Calculated properties

Ba₄S₃O in P-43m / WC (remark: doubtful: it includes the strain energy of another functional's geometry) / E_form -1.99 eV/atom
In₂Ga₂N₃As in R3m, neutral vacant nitrogen site (Va(N)) (next to 1 Ga), 32-atom supercell, elemental reference states / hybrid DFT (HSE06) (remark: doubtful: it includes the strain energy of another functional's geometry) / formation enthalpy 1.65 eV
Be₂HgZnS₄ in Cm, neutral vacant mercury site (Va(Hg)), simulation box of 32 atoms / DFT (r2SCAN) / average outward breathing displacement of the defect's nearest neighbours -0.250 Å / maximum atomic displacement in the host lattice 0.388 Å
BaPb₄Se₅(010) slab in Immm, 6.2 Å thick film / hybrid DFT (HSE06) / computed band gap 1.82 eV
LaNiRuGe₂ in F222 / DFT (PBEsol) / Debye temperature from elastic constants 359.1 K
Pt2CuAl in I4/mmm, neutral Pt-on-Cu antisite, 32-atom cell, from the pure elements / DFT (PBEsol) / formation enthalpy 0.64 eV
Mg₅Y in R32, neutral vacant magnesium site (Va(Mg)) (next to 9 Mg and 3 Y), simulation box of 24 atoms / DFT (r2SCAN) / average outward breathing displacement of the defect's nearest neighbours -0.033 Å / maximum atomic displacement in the host lattice 0.375 Å
LiAgGa₂Se₄ in I-4, neutral selenium-on-silver antisite (Se(Ag)), simulation box of 32 atoms / DFT (PBEsol) / M_tot per cell 1 Bohr magnetons / largest local spin magnetic moment μ_spin 0.374 Bohr magnetons
CaAg₄Bi in F-43m / hybrid DFT (HSE06) / volume per atom 21.9 Å^3/atom
V₃Ru(110) slab in Fm-3m, 8.4 Å thick film / DFT (PBEsol) / density of states N(E) averaged over approximately E_F ± 0.2 eV 1.081 states/eV per atom
CoPt₅Cu₄ in P4/mmm / DFT (PBEsol) / polycrystalline shear wave velocity 2.262 km s⁻¹ / Debye temperature from elastic constants 319.9 K
K₂SrZn₂S₄ in C2/m, neutral interstitial strontium (Srᵢ), simulation box of 27 atoms / hybrid DFT (HSE06) / computed largest E_g near the Fermi energy 1.902 eV / computed highest occupied to lowest unoccupied eigenvalue gap 1.902 eV
MgIn₂Se₄(101) slab in I-42m, 15.5 Å thick film / DFT (r2SCAN) / surface formation energy 0.49 J/m²
ZrNb₃O₆ in R-3, tungsten substituting for niobium (W(Nb)), 1 in every 12 substituted / DFT (PBEsol) (remark: doubtful: the moment doesn't fit the electron count, so bands are partly filled on this k-mesh) / M_tot per cell 0.858 Bohr magnetons / largest local spin magnetic moment μ_spin 0.136 Bohr magnetons
Hf3FePt12 in P4/mmm, Ta substituting for Hf (site 1 of 2), 1 in 6 / DFT (r2SCAN) / density of states N(E) averaged over approximately E_F ± 0.4 eV 0.362 states/eV per atom / electron spin polarization in an energy window around E_F -35.17 % / M_tot per cell 10.03 Bohr magnetons / largest local spin magnetic moment μ_spin 3.705 Bohr magnetons
Zn₂BiVO₆ in P-1, titanium substituting for bismuth (Ti(Bi)), 1 in every 4 substituted / DFT (r2SCAN) / M_tot per cell 1 Bohr magnetons / largest local spin magnetic moment μ_spin 0.693 Bohr magnetons
SrAu₂SnSe₄ in I222 / DFT (r2SCAN) / effective mass of electrons 0.41 m0
Nb₄W₃ in R-3m / DFT (r2SCAN) / density of states N(E) averaged over approximately E_F ± 0.4 eV 0.837 states/eV per atom
Ru₂O₅ in C2/m, neutral vacant ruthenium site (Va(Ru)), supercell size: 28 atoms, chemical potential limit: O-rich / DFT (PBEsol) / formation enthalpy 1.49 eV
Ga₂Te₂Se in Cc / hybrid DFT (HSE06) / enthalpy of mixing ΔH_mix from the Cc end members Ga₂Se₃ and Ga₂Te₃ 0.142 meV per atom
Ti₂MoAl(110) slab in P4/mmm, 9.1 Å thick film / DFT (PBEsol) / density of states N(E) averaged over approximately E_F ± 0.2 eV 1.065 states/eV per atom
B2 YbZn in Pm-3m, lithium substituting for zinc (Li(Zn)), 1 in every 16 substituted / DFT (PBEsol) / energy of substitution 0.73 eV
CaTiF₆ in C2/m / r²SCAN+rVV10 / E_form -3.93 eV/atom
rhombohedral Al₄C₃, manganese substituting for aluminum (Mn(Al)) (site 2 of 2), 1 in every 16 substituted / GAM / M_tot per cell 4 Bohr magnetons / largest local spin magnetic moment μ_spin 3.864 Bohr magnetons